Calculated properties

GGA-PBEsol run on α-cristobalite SiO2(101) with 4.9 single silanols per nm², band of the O-H stretch of hydrogen-bonded OH bonded to Si (one mode per cell) at the reacting site after the step O-H* + MoCl5 → O-MoCl4* + HCl, 1.6 nm² cell (remark: the product may have lower forms) finished: avg. bond length (stretching bonds) = 0.985 Å
GGA-PBEsol run on H/Si(100)-(2×1) at 1 ML coverage (one H on each dimerized Si), band of the antisymmetric C-H stretch of CH3 bonded to C (4 modes per cell) at the reacting site after the step Si-H* + Hf(MeCp)2Me(OMe) → Si-Hf(MeCp)2(OMe)* + CH4, 1.2 nm² cell (remark: the product may have lower forms) finished: avg. bond length (stretching bonds) = 1.103 Å